Relaxed structures from a DFT study of Te on Sb's site at the Sb core of the 90° Shockley partial in GaSb (F-43m)

They can include metastable forms and reference structures, such as a clean host or a free molecule. Learned potentials proposed many of the starting structures, and made any amorphous part.

The defect in the dipole's cell (Ga288Sb287Te, charge -1), relaxed in r2SCAN:
576
Lattice="21.2393 -21.3152 0.0118 23.7565 21.3152 -0.032 0 0 17.3492" pbc="T T T"
Sb 11.876 -11.129 0.006
Sb 21.984 -7.558 0.001
Ga 24.492 -6.661 -0.002
Ga 31.926 -6.705 0.005
Ga 9.31 -6.629 0.007
Sb 31.994 -4.062 0.018
Sb 39.242 -4.135 -0.009
Sb 9.221 -3.963 0.011
Sb 24.609 -4.004 0.002
Ga 4.16 -3.106 0.008
Ga 19.658 -3.12 -0.003
Ga 27.115 -3.096 -0.003
Sb 20.006 -0.472 -0.002
Sb 27.4 -0.444 -0.004
Ga 1.247 0.444 0.026
Sb 38.316 2.999 -0.018
Sb 22.842 3.096 -0.004
Sb 30.382 3.096 0.001
Sb 15.512 3.229 -0.006
Ga 32.988 3.91 0.041
Ga 17.991 4.047 -0.005
Ga 25.364 4.006 0
Sb 33.063 6.599 0.012
Sb 18.065 6.678 -0.005
Sb 25.493 6.663 -0.006
Ga 35.607 7.482 -0.021
Ga 20.549 7.556 -0.01
Ga 28.013 7.552 0
Sb 20.578 10.201 -0.01
Sb 28.06 10.213 -0.01
Ga 15.611 11.046 0.008
Ga 23.064 11.1 -0.017
Ga 30.58 11.095 -0.001
Sb 15.59 13.68 0.035
Sb 23.032 13.754 -0.023
Sb 30.56 13.764 -0.016
Ga 18.069 14.553 -0.016
Ga 25.522 14.651 -0.023
Ga 20.427 18.163 -0.024
Ga 34.485 -3.248 0.089
Sb 3.787 -0.451 0.092
Ga 8.604 0.427 0.071
Sb 34.937 -0.657 0.291
Ga 14.948 0.669 0.337
Ga 12.659 0.657 1.336
Sb 37.609 -0.602 1.949
Sb 13.233 -3.871 1.996
Sb 11.872 3.149 2.018
Sb 28.189 -14.62 2.146
Sb 30.632 -11.091 2.136
Ga 13.178 -6.563 2.085
Ga 38.038 -3.197 2.141
Ga 15.862 -3.056 2.138
Sb 31.059 -0.486 2.113
Ga 42.544 0.461 2.132
Ga 36.913 3.817 2.141
Ga 7.028 4.055 2.115
Ga 14.281 4.144 2.127
Sb 36.875 6.535 2.14
Ga 9.416 7.596 2.09
Ga 21.776 14.625 2.148
Sb 21.679 17.275 2.14
Ga 24.142 18.187 2.138
Sb 18.369 -18.209 2.159
Ga 20.859 -17.306 2.169
Sb 20.743 -14.652 2.166
Ga 15.643 -13.819 2.168
Ga 23.236 -13.763 2.165
Sb 15.647 -11.127 2.161
Sb 23.199 -11.107 2.163
Ga 33.134 -10.276 2.15
Ga 10.624 -10.181 2.179
Ga 18.171 -10.223 2.172
Ga 25.689 -10.206 2.165
Sb 25.718 -7.555 2.164
Sb 33.13 -7.65 2.154
Sb 10.64 -7.48 2.169
Sb 18.212 -7.549 2.18
Ga 35.603 -6.777 2.234
Ga 20.741 -6.669 2.173
Ga 28.213 -6.672 2.156
Sb 5.467 -3.971 2.186
Sb 20.865 -4.006 2.183
Sb 28.31 -4.019 2.157
Ga 23.391 -3.103 2.172
Ga 30.802 -3.14 2.171
Ga 7.974 -3.025 2.223
Sb 16.41 -0.439 2.24
Sb 23.674 -0.449 2.184
Ga 18.902 0.435 2.201
Ga 5.093 0.456 2.243
Ga 26.196 0.47 2.161
Sb 34.265 2.962 2.217
Sb 4.593 3.099 2.162
Sb 19.142 3.09 2.167
Sb 26.599 3.111 2.171
Ga 21.636 3.991 2.169
Ga 29.162 3.991 2.186
Sb 21.76 6.647 2.161
Sb 29.274 6.658 2.171
Sb 14.347 6.755 2.16
Ga 31.825 7.505 2.195
Ga 16.844 7.554 2.163
Ga 24.257 7.557 2.162
Sb 16.858 10.184 2.169
Sb 24.306 10.215 2.156
Sb 31.864 10.198 2.167
Ga 19.337 11.071 2.163
Ga 26.809 11.115 2.157
Sb 19.306 13.711 2.161
Sb 26.794 13.777 2.15
Ga 29.302 14.68 2.156
Sb 23.804 20.845 2.152
Sb 35.59 -4.145 2.292
Sb 7.683 -0.361 2.409
Ga 33.589 0.345 2.365
Sb 12.67 -0.386 3.868
Ga 12.086 -2.983 4.219
Ga 38.74 0.429 4.16
Ga 10.668 4.108 4.216
Sb 10.653 6.737 4.244
Sb 22.119 -18.208 4.339
Ga 24.595 -17.309 4.342
Sb 16.967 -14.664 4.331
Sb 24.477 -14.659 4.335
Ga 19.476 -13.771 4.335
Ga 26.955 -13.768 4.33
Sb 11.882 -11.125 4.341
Sb 19.447 -11.109 4.334
Sb 26.908 -11.122 4.329
Ga 14.393 -10.175 4.319
Ga 21.955 -10.222 4.334
Ga 29.39 -10.25 4.313
Sb 21.994 -7.563 4.334
Sb 29.388 -7.618 4.323
Sb 14.414 -7.479 4.295
Ga 31.887 -6.838 4.319
Ga 24.497 -6.661 4.332
Ga 16.96 -6.62 4.347
Ga 9.396 -6.509 4.348
Sb 31.893 -4.223 4.312
Sb 39.234 -4.07 4.327
Sb 24.618 -4.005 4.331
Ga 4.13 -3.117 4.342
Ga 19.622 -3.097 4.35
Ga 27.124 -3.106 4.325
Sb 3.77 -0.459 4.347
Sb 27.391 -0.453 4.321
Sb 41.301 -0.471 4.252
Ga 29.894 0.432 4.271
Ga 1.262 0.457 4.327
Sb 15.428 3.096 4.273
Sb 22.851 3.098 4.34
Sb 30.424 3.057 4.35
Sb 38.32 3.068 4.299
Sb 8.201 3.226 4.319
Ga 17.916 3.972 4.328
Ga 25.372 4.011 4.337
Ga 40.833 3.99 4.294
Sb 18.033 6.625 4.328
Sb 25.505 6.673 4.33
Ga 20.522 7.519 4.328
Ga 35.626 7.486 4.316
Ga 13.126 7.602 4.328
Ga 28.026 7.573 4.33
Sb 13.121 10.224 4.331
Sb 20.566 10.169 4.324
Sb 28.086 10.242 4.324
Ga 15.623 11.036 4.341
Ga 23.049 11.085 4.324
Ga 30.612 11.144 4.325
Sb 23.022 13.74 4.318
Sb 30.626 13.831 4.318
Ga 18.065 14.599 4.325
Ga 25.51 14.639 4.316
Sb 25.404 17.294 4.31
Ga 20.433 18.193 4.298
Sb 17.049 -3.947 4.36
Sb 9.422 -3.797 4.352
Sb 19.968 -0.449 4.435
Ga 15.154 0.423 4.39
Ga 22.506 0.449 4.387
Ga 33.06 3.859 4.407
Sb 33.089 6.566 4.374
Sb 15.612 13.662 4.361
Ga 34.315 -3.29 4.464
Ga 8.793 0.661 4.684
Sb 33.837 -0.693 4.909
Ga 11.074 0.648 5.689
Sb 31.226 -0.649 6.274
Sb 37.737 -0.5 6.388
Ga 42.527 0.451 6.433
Sb 11.814 3.14 6.365
Ga 9.425 7.577 6.434
Sb 18.357 -18.214 6.505
Ga 20.852 -17.315 6.511
Sb 20.737 -14.658 6.51
Sb 28.185 -14.613 6.515
Ga 15.7 -13.759 6.5
Ga 23.233 -13.772 6.509
Sb 15.676 -11.086 6.485
Sb 23.193 -11.114 6.506
Sb 30.633 -11.101 6.48
Ga 10.627 -10.183 6.51
Ga 18.197 -10.207 6.501
Ga 25.683 -10.218 6.497
Ga 33.12 -10.244 6.511
Sb 25.709 -7.568 6.502
Sb 33.118 -7.619 6.515
Sb 10.64 -7.485 6.513
Sb 18.236 -7.544 6.498
Ga 35.613 -6.807 6.539
Ga 20.761 -6.665 6.503
Ga 28.204 -6.699 6.495
Ga 13.175 -6.565 6.486
Sb 28.28 -4.054 6.499
Sb 5.44 -4.002 6.501
Sb 20.889 -4.007 6.501
Sb 13.223 -3.873 6.476
Ga 30.774 -3.247 6.465
Ga 37.984 -3.168 6.474
Ga 7.935 -3.053 6.5
Ga 23.417 -3.105 6.505
Sb 23.76 -0.457 6.524
Ga 26.272 0.471 6.511
Sb 4.588 3.113 6.504
Sb 19.113 3.082 6.505
Sb 26.612 3.117 6.503
Ga 14.298 4.006 6.458
Ga 21.621 3.98 6.5
Ga 29.166 4 6.488
Ga 37.041 3.967 6.501
Ga 7.035 4.067 6.515
Sb 21.751 6.638 6.498
Sb 36.948 6.638 6.486
Sb 14.324 6.656 6.479
Sb 29.277 6.665 6.496
Ga 16.815 7.516 6.494
Ga 24.25 7.546 6.494
Ga 31.82 7.528 6.51
Sb 16.848 10.155 6.503
Sb 24.301 10.205 6.491
Sb 31.862 10.213 6.496
Ga 19.329 11.053 6.487
Ga 26.804 11.102 6.489
Sb 19.31 13.697 6.477
Sb 26.782 13.761 6.484
Ga 21.774 14.635 6.482
Ga 29.286 14.655 6.478
Sb 21.678 17.292 6.472
Ga 24.146 18.202 6.477
Sb 23.83 20.864 6.469
Sb 35.588 -4.182 6.572
Ga 15.815 -3.015 6.553
Sb 7.342 -0.437 6.608
Ga 18.666 0.441 6.593
Ga 4.862 0.452 6.554
Sb 34.519 3.039 6.581
Sb 16.065 -0.354 6.741
Ga 35.283 0.461 6.789
Sb 11.073 -0.417 8.197
Ga 11.719 -3.011 8.545
Ga 29.415 -10.202 8.649
Sb 14.451 -7.528 8.633
Sb 39.233 -4.111 8.616
Sb 27.576 -0.454 8.614
Sb 41.401 -0.477 8.626
Ga 38.909 0.411 8.558
Ga 30.171 0.451 8.58
Sb 30.47 3.097 8.63
Ga 10.681 4.089 8.554
Sb 10.644 6.717 8.604
Ga 13.126 7.566 8.645
Ga 18.069 14.566 8.637
Sb 25.423 17.312 8.647
Ga 20.424 18.175 8.639
Sb 22.112 -18.212 8.686
Ga 24.588 -17.312 8.683
Sb 16.968 -14.654 8.677
Sb 24.484 -14.654 8.679
Ga 19.477 -13.761 8.681
Ga 26.951 -13.718 8.673
Sb 11.885 -11.113 8.684
Sb 19.446 -11.097 8.678
Sb 26.923 -11.075 8.67
Ga 14.408 -10.208 8.66
Ga 21.956 -10.212 8.676
Sb 21.995 -7.551 8.679
Sb 29.438 -7.556 8.665
Ga 16.99 -6.655 8.671
Ga 24.504 -6.656 8.675
Ga 31.932 -6.695 8.682
Ga 9.312 -6.629 8.682
Sb 9.222 -3.963 8.686
Sb 17.114 -3.993 8.667
Sb 24.631 -3.995 8.678
Sb 31.986 -4.045 8.676
Ga 4.16 -3.103 8.684
Ga 19.667 -3.115 8.676
Ga 27.146 -3.094 8.67
Sb 20.02 -0.467 8.68
Ga 1.242 0.447 8.717
Ga 8.603 0.429 8.747
Ga 22.54 0.446 8.672
Sb 38.34 3.04 8.665
Sb 8.264 3.108 8.653
Sb 22.846 3.096 8.669
Sb 15.509 3.23 8.669
Ga 33.079 3.9 8.698
Ga 25.367 4.006 8.664
Ga 40.835 3.998 8.659
Ga 17.987 4.05 8.67
Sb 33.096 6.596 8.669
Sb 18.061 6.682 8.668
Sb 25.494 6.663 8.665
Ga 35.631 7.503 8.657
Ga 20.546 7.558 8.663
Ga 28.014 7.55 8.662
Sb 13.121 10.196 8.655
Sb 20.578 10.202 8.661
Sb 28.062 10.213 8.66
Ga 15.618 11.025 8.672
Ga 23.062 11.105 8.657
Ga 30.579 11.1 8.661
Sb 15.605 13.653 8.69
Sb 23.032 13.758 8.652
Sb 30.56 13.768 8.654
Ga 25.522 14.656 8.653
Ga 34.497 -3.281 8.787
Sb 3.784 -0.449 8.773
Ga 14.943 0.67 9.015
Sb 35.042 -0.7 9.188
Ga 12.656 0.658 10.012
Sb 37.63 -0.666 10.601
Sb 13.234 -3.87 10.671
Sb 11.871 3.15 10.693
Sb 20.742 -14.653 10.849
Sb 28.188 -14.618 10.823
Ga 15.648 -13.819 10.847
Ga 23.237 -13.761 10.845
Sb 15.65 -11.126 10.839
Sb 23.204 -11.104 10.842
Sb 30.628 -11.087 10.816
Ga 33.122 -10.261 10.836
Ga 18.174 -10.221 10.849
Ga 25.695 -10.199 10.843
Sb 33.116 -7.631 10.847
Sb 10.641 -7.477 10.846
Sb 25.731 -7.546 10.843
Ga 20.749 -6.665 10.85
Ga 28.227 -6.658 10.835
Ga 13.18 -6.561 10.762
Sb 28.334 -4.002 10.843
Ga 38.041 -3.276 10.803
Ga 15.863 -3.055 10.812
Ga 23.414 -3.097 10.847
Sb 23.756 -0.448 10.84
Ga 26.321 0.456 10.802
Ga 42.505 0.451 10.829
Sb 4.594 3.099 10.839
Sb 19.141 3.095 10.84
Sb 26.621 3.108 10.821
Ga 36.926 3.818 10.838
Ga 21.637 3.995 10.839
Ga 29.18 3.978 10.814
Ga 7.028 4.057 10.792
Ga 14.28 4.145 10.802
Sb 36.879 6.537 10.823
Sb 21.759 6.65 10.833
Sb 29.284 6.651 10.82
Sb 14.347 6.755 10.836
Ga 31.825 7.524 10.835
Ga 9.414 7.598 10.768
Ga 16.845 7.552 10.838
Ga 24.257 7.558 10.832
Sb 16.859 10.181 10.843
Sb 24.305 10.216 10.829
Sb 31.863 10.211 10.826
Ga 19.336 11.073 10.828
Ga 26.81 11.114 10.827
Sb 19.304 13.715 10.82
Sb 26.793 13.776 10.824
Ga 21.773 14.629 10.821
Ga 29.302 14.679 10.829
Sb 21.67 17.28 10.809
Ga 24.133 18.191 10.812
Sb 23.778 20.847 10.834
Sb 18.367 -18.213 10.856
Ga 20.858 -17.307 10.856
Ga 10.627 -10.178 10.857
Sb 18.219 -7.546 10.857
Ga 35.616 -6.861 10.895
Sb 35.621 -4.247 10.942
Sb 5.466 -3.972 10.861
Sb 20.882 -4.001 10.858
Ga 30.834 -3.133 10.852
Ga 7.973 -3.026 10.898
Sb 31.138 -0.481 10.856
Sb 16.41 -0.438 10.913
Ga 18.901 0.439 10.872
Ga 5.094 0.457 10.922
Sb 34.264 3.012 10.93
Sb 7.683 -0.361 11.085
Ga 33.611 0.416 11.08
Sb 12.669 -0.387 12.542
Ga 12.085 -2.983 12.894
Sb 41.228 -0.49 12.94
Sb 15.43 3.095 12.946
Ga 10.668 4.107 12.891
Sb 10.653 6.736 12.918
Sb 22.127 -18.208 13.019
Ga 24.601 -17.302 13.02
Sb 16.944 -14.694 13.013
Sb 24.485 -14.651 13.012
Ga 19.458 -13.786 13.015
Ga 26.964 -13.75 13.006
Sb 11.882 -11.129 13.02
Sb 19.44 -11.121 13.011
Sb 26.925 -11.099 13.006
Ga 14.391 -10.179 12.997
Ga 21.951 -10.225 13.01
Ga 29.408 -10.208 12.992
Sb 21.998 -7.564 13.01
Sb 29.425 -7.565 13.006
Sb 14.414 -7.482 12.971
Ga 24.504 -6.655 13.01
Ga 31.919 -6.725 13.016
Ga 16.96 -6.621 13.022
Ga 9.395 -6.509 13.023
Sb 31.957 -4.081 13.032
Sb 39.244 -4.104 13
Sb 24.638 -3.998 13.011
Sb 17.051 -3.947 13.033
Sb 9.421 -3.797 13.026
Ga 4.124 -3.12 13.016
Ga 19.626 -3.095 13.019
Ga 27.148 -3.092 13.015
Sb 3.764 -0.462 13.02
Sb 27.458 -0.441 13.013
Ga 38.609 0.321 13.004
Ga 22.531 0.447 13.03
Ga 1.255 0.454 12.999
Ga 29.975 0.479 13.025
Sb 38.275 2.991 12.997
Sb 22.858 3.098 13.003
Sb 30.393 3.111 13.018
Sb 8.202 3.225 12.994
Ga 17.917 3.977 13.003
Ga 25.383 4.005 12.995
Ga 40.791 3.955 12.986
Sb 18.033 6.63 13.006
Sb 33.065 6.632 13.028
Sb 25.509 6.668 12.994
Ga 20.522 7.525 13.001
Ga 35.619 7.48 12.999
Ga 13.125 7.601 13.002
Ga 28.031 7.562 12.99
Sb 13.121 10.223 13.005
Sb 20.562 10.175 12.996
Sb 28.087 10.235 12.99
Ga 15.627 11.02 13.022
Ga 23.048 11.086 12.997
Ga 30.611 11.141 12.995
Sb 15.617 13.64 13.047
Sb 23.018 13.74 12.991
Sb 30.625 13.829 12.99
Ga 18.069 14.576 12.994
Ga 25.506 14.637 12.989
Sb 25.397 17.292 12.982
Ga 20.429 18.185 12.975
Ga 34.442 -3.299 13.108
Sb 19.984 -0.448 13.092
Ga 15.153 0.422 13.062
Ga 32.979 3.958 13.068
Te 34.817 -0.648 13.211
Ga 8.795 0.659 13.358
Ga 11.076 0.648 14.364
Sb 11.816 3.14 15.039
Sb 13.222 -3.873 15.149
Ga 42.502 0.429 15.098
Ga 14.3 4.003 15.131
Ga 9.426 7.579 15.107
Sb 21.672 17.285 15.149
Sb 23.816 20.86 15.137
Sb 18.35 -18.23 15.179
Ga 20.845 -17.32 15.183
Sb 20.735 -14.661 15.184
Sb 28.187 -14.611 15.189
Ga 15.638 -13.824 15.175
Ga 23.233 -13.768 15.182
Sb 15.646 -11.132 15.159
Sb 23.199 -11.108 15.18
Sb 30.635 -11.097 15.153
Ga 10.623 -10.184 15.186
Ga 18.171 -10.235 15.175
Ga 25.691 -10.202 15.171
Ga 33.119 -10.239 15.18
Sb 18.222 -7.565 15.171
Sb 33.121 -7.611 15.188
Sb 10.638 -7.485 15.188
Sb 25.726 -7.547 15.179
Ga 35.612 -6.802 15.214
Ga 20.748 -6.677 15.174
Ga 28.223 -6.654 15.176
Ga 13.173 -6.566 15.16
Sb 5.439 -4.007 15.174
Sb 20.88 -4.016 15.172
Sb 28.33 -4.001 15.189
Ga 38.075 -3.183 15.179
Ga 7.933 -3.055 15.174
Ga 23.408 -3.11 15.174
Ga 30.83 -3.119 15.206
Ga 15.815 -3.016 15.225
Sb 37.577 -0.609 15.25
Sb 23.738 -0.46 15.183
Sb 31.157 -0.476 15.199
Ga 4.864 0.45 15.223
Ga 26.241 0.475 15.168
Sb 34.259 2.994 15.221
Sb 4.593 3.111 15.178
Sb 19.118 3.082 15.176
Sb 26.595 3.119 15.177
Ga 36.909 3.802 15.179
Ga 21.628 3.979 15.169
Ga 29.14 4.016 15.184
Ga 7.038 4.068 15.189
Sb 36.875 6.525 15.165
Sb 21.754 6.64 15.169
Sb 14.327 6.652 15.15
Sb 29.265 6.677 15.174
Ga 16.816 7.519 15.175
Ga 24.256 7.541 15.165
Ga 31.806 7.543 15.194
Sb 16.846 10.159 15.192
Sb 24.302 10.2 15.163
Sb 31.855 10.223 15.174
Ga 19.329 11.053 15.165
Ga 26.806 11.094 15.161
Sb 19.305 13.696 15.16
Sb 26.781 13.754 15.155
Ga 21.77 14.631 15.159
Ga 29.286 14.649 15.154
Ga 24.139 18.199 15.151
Sb 35.648 -4.183 15.263
Sb 7.343 -0.439 15.28
Ga 18.672 0.441 15.254
Sb 16.07 -0.355 15.409
Ga 33.704 0.366 15.44
Sb 11.075 -0.417 16.871
Ga 11.719 -3.011 17.219
Ga 10.683 4.088 17.227
Sb 16.954 -14.667 17.346
Sb 24.485 -14.656 17.35
Ga 26.951 -13.719 17.345
Sb 19.437 -11.105 17.35
Sb 26.921 -11.077 17.343
Ga 14.397 -10.219 17.331
Ga 21.948 -10.217 17.347
Ga 29.413 -10.205 17.321
Sb 29.434 -7.561 17.338
Sb 14.445 -7.537 17.305
Ga 16.983 -6.662 17.342
Sb 17.107 -3.999 17.339
Sb 41.411 -0.493 17.308
Ga 22.518 0.448 17.335
Ga 38.92 0.379 17.26
Ga 29.909 0.468 17.306
Sb 8.266 3.106 17.327
Ga 40.805 3.987 17.315
Sb 10.645 6.715 17.275
Ga 13.129 7.56 17.313
Sb 13.125 10.189 17.319
Sb 25.423 17.307 17.318
Sb 22.115 -18.215 17.353
Ga 24.589 -17.313 17.353
Ga 19.465 -13.769 17.35
